{"formula": "vanadium solute at the Σ3[1-10](111) symmetrical tilt grain boundary in body-centered cubic molybdenum", "case": "one solute atom per 0.69 nm²", "xc": "r2SCAN meta-GGA", "remark": "only its sign was checked against measurements", "Rice-Wang change in the work of separation per solute atom (negative if embrittling) (solute left where the cleavage finds it) [eV]": 0.23, "change in the work of separation per area (solute left where the cleavage finds it) [J/m²]": 0.05}